| crystal | symmetry | method | energy of formation [eV/atom] | measured |
|---|---|---|---|---|
| trigonal S5Te3Ti4 | P3m1, No. 156 | r2SCAN+rVV10 | -1.28 | - |
| rhombohedral GaIn4P3Sb2 | R3m, No. 160 | r2SCAN+D4 | -0.22 | - |
| hexagonal francium magnesium iodide (FrMgI3) | P63/mmc, No. 194 | PET-MAD-S 1.6+D3(BJ) (machine-learned potential) | -1.71 | - |
| monoclinic yttrium sulfide (Y2S3) | C2/c, No. 15 | PET-OMat-S (machine-learned potential) | -2.09 | Y2S3 (P21/m): formation enthalpy -1180 kJ/mol, or -2.446 eV/atom (298 K) |